We ran DFT (r2SCAN) on tetragonal ZrTi2TaN4 (zirconium titanium tantalum nitride) (P4mm) and found that its volume is 10.5 Å³/atom.